HSE06 on r2SCAN geometries gives an O atom (bonded to 1 In, 1 Ga and 2 Zn; 2.87 Å from the defect) at an O vacancy holding one H (charge -1; as H on metal; the missing O was bonded to 1 In, 1 Ga and 2 Zn; nearest metals Ga at 1.9 Å, Zn at 2.1 Å, In at 2.3 Å, Ga at 2.4 Å and Zn at 2.5 Å) in amorphous InGaZnO4 (cooled at 270 K/ps) (remark: such values missed their lab check; a learned potential made the glass; metals trap two of the electrons, and in HSE06 such forms are almost never as stable as charge +1) a nuclear quadrupole coupling constant C_Q of ¹⁷O of -3.63 MHz.
LAK gives oxygen vacancy in W(110)/a-HfO2/W(110) stack (interface #1, 4.1 Å from the electrode's outermost atomic layer, in amorphous HfO2, CN = 4 (Hf), 8.8×10¹³/cm²) (remark: one site in one model; includes a wider rearrangement of the stack; not checked against measurements) a ΔEf at the gate-electrode Fermi level, O2 molecules as reference of 5.21 eV, an energy to transfer this site's O into an inner interstitial site of the electrode (negative if energetically favourable) of 5.87 eV and a reaction energy for moving this site's oxygen atom to the nearer interface (negative = exothermic) of 0.91 eV.
HSE06 predicts that a single F atom adsorbed on a suspended h-BN monolayer (remark: the conduction band edge is a weakly bound state; such values missed their lab check) has a (0/1−) level's depth below the conduction band minimum of 4.32 eV.
ωB97M-V/SMD//B3LYP-D4 gives the oxidative attack of aqueous ClO⁻ on the Si–Ge bond of the SiH2(GeH3)–GeH3 cluster model of SiGe (1 M etchant plus 3 more explicit water molecules, one-step oxidation channel, not the lowest channel identified) (remark: this method missed its lab check; ωB97M-V's barriers for Ge and SiGe are far above those from measured etch rates) a maximum Gibbs energy rise from the reactants or any minimum to a later transition state at 25 °C of 66.2 kJ/mol.
optB88-vdW//rev-vdW-DF2 gives the dissociation of adsorbed SiCl into adsorbed Cl and Si on Mo(110) (remark: the same calculation in rev-vdW-DF2 missed its lab check; the saddle is mainly another motion than the bond's breaking) an activation barrier relative to the adsorbed reactant of 0.37 eV.
r2SCAN+rVV10 gives silicon replacing aluminum paired with carbon replacing nitrogen at the 180-degree domain wall on (11-20) in wurtzite AlN (one defect pair per 107 Å² of armchair inversion boundary, overall charge 0, nonpolar parent-cell positions (0.333, 0.667, 0) and (-0.333, 0.333, 0)) (remark: not checked against measurements) an energy of attraction between the defect and the domain wall (negative if they repel) of 0.036 eV and a defect energy offset between the two domains, magnitude of 0.000 eV.
r2SCAN predicts that the Zn(Si) defect in zinc-blende GeSi (ordered cell, defect charge -2) has a distance of the zinc atom from its nominal lattice position of 0.00 Å.
HSE06 predicts that the v(N)-O(N) complex in sinoite (N2OSi2) (charge +1, spin 1/2, about C1 symmetry, nucleus: O with 2 Si at 1.70 to 1.71 Å, part of the defect, 4.61 Å from the atom with the most spin) (remark: this charge is never the stable one) has a ¹⁷O hyperfine coupling (Axx + Ayy + Azz)/3 of -31.7 MHz, a ¹⁷O anisotropic HFCC A_aniso (A∥ = A_iso + 2A_aniso) of -3.61 MHz, a ¹⁷O NQCC of 5.73 MHz, an EFG asymmetry (Vxx − Vyy)/Vzz of 0.32, a ∫(ρ↑ − ρ↓) dV over the atom's Voronoi cell of 0.030 electrons and a site-projected net spin of s character (PAW sphere) of 0.004 electrons.
B2GP-PLYP-D3(BJ)//ωB97X-D3(BJ) predicts that e + LuCl → Lu+ + Cl- + e (ion-pair production, gas phase) (remark: not checked against measurements) has a minimum energy thermochemically required for the reaction at 0 K of 7.36 eV.
rev-vdW-DF2 with HSE06 band edges gives the Ni(i) defect in o-HfO2 (#29) (atoms exchanged with reservoirs of the pure elements) (remark: a lower state may be missing; not checked against measurements) a defect formation energy at mid-gap of 3.46 eV and a q minimizing the formation energy E_f(q) at EF = Eg/2 above the VBM of 1 e.
LAK on r2SCAN geometries gives an O atom (neighbours Ga at 1.85 Å (which has 3 O), Ga at 1.86 Å (4 O), Zn at 1.97 Å (4 O); 3.17 Å from the defect) at an O vacancy (charge +1; the missing O was bonded to 1 Ga and 2 Zn; nearest metals Ga at 1.9 Å, Zn at 2.1 Å, Zn at 2.5 Å, Zn at 3.2 Å and Ga at 3.3 Å) in amorphous In-Ga-Zn oxide (In:Ga:Zn = 1:1:2) (remark: not checked against measurements; a learned potential made the glass; this form is never the stable one in HSE06) an isotropic hyperfine interaction constant of the ¹⁷O nucleus of -47.9 MHz, a principal value of A(¹⁷O) with the smallest magnitude of -37.0 MHz, a ¹⁷O HFC tensor principal value of intermediate magnitude of -37.4 MHz and a principal value of A(¹⁷O) with the largest magnitude of -69.4 MHz.
r2SCAN gives oxygen vacancy in amorphous In–Ga–Zn–O (In:Ga:Zn = 5:1:6) (independent structural model 6 with 162 atoms) (remark: a learned potential made the glass; not checked against measurements; the RPA puts such levels lower in energy) a depth of the thermodynamic transition level ε(+2/0) below the CBM, using the most stable site for each charge of -0.38 eV.